Simulation summary

AlB5N6 [No. 146], at a pressure of 4 GPa; HSE06@PBE; calculated bandgap: 6.6 eV
CdMg4O5 [No. 119]; B3LYP; calculated bandgap: 3.8 eV
C6PbSi5 [No. 156]; PBEsol; calculated bandgap: 0.2 eV
In2GaAlP4 [R3m]; TPSS; calculated bandgap: 1.0 eV [observed: Al0.25Ga0.25In0.5P (alloy, F-43m): band gap 2.25 eV (disordered alloy, at direct-indirect crossover composition)]